Crystal & Symmetry & Functional & Result \\
\hline
CoPdAg$_{2}$In intermetallic & P3m1, no. 156 & mBEEF & net magnetic moment μ 0.41 μ_B/atom \\
ordered Mg$_{0.25}$Zn$_{0.75}$Se & P-43m, no. 215 & r²SCAN & density 4.717 g/cm3; nearest-neighbor distance averaged over all atoms 2.474 Å; unit cell dimension a 5.737 Å; average of the 4 shortest interatomic distances from the Se site 2.485 Å \\